Computed values

* C (Fd-3m), S on C's site next to a vacancy of C, charge -1, spin 1/2, about D3d symmetry, nucleus: C with 4 C at 1.54 to 1.56 Å, 4.42 Å from the atom with the most spin, mean of 6 alike: r2SCAN on HSE06 geometries (remark: in a test radical the isotropic part was over 25% off the all-electron value) isotropic ¹³C hyperfine coupling a 8.31 MHz, axial ¹³C hyperfine coupling b (A∥ = a + 2b) 1.11 MHz
* 4H-SiC (P6_3mc), silicon-on-carbon antisite defect paired with a carbon interstitial (Si_{C}–C_{i}), 4H polytype, charge +1, spin 1/2, on the quasi-cubic site of C, about Cs symmetry, nucleus: C with 1 C at 1.43 Å and 3 Si at 1.80 to 1.91 Å, part of the defect and with the most spin: hybrid DFT (HSE06) (remark: this charge is never the stable one) isotropic ¹³C hyperfine coupling a 68.7 MHz, axial ¹³C hyperfine coupling b (A∥ = a + 2b) 55.7 MHz, net spin on the atom (in its Voronoi cell) 0.561 electrons, net s spin on the atom (in its PAW sphere) 0.020 electrons, net p spin on the atom (in its PAW sphere) 0.308 electrons